Simulation summary

ruthenium at the symmetric [1-10] tilt boundary Σ3 (112) of fcc rhodium, taking the place of rhodium atoms, 5.65 solute atoms per square nanometre by DFT-r2SCAN (remark: the solute's site lies off the boundary plane) → nearest-neighbor Ru-Rh distance (shortest) 2.61 Å, shortest Ru-Ru contact 2.69 Å, net Bader charge of the Ru solute atom 0.20 e, expansion normal to the boundary relative to the clean boundary -0.02 Å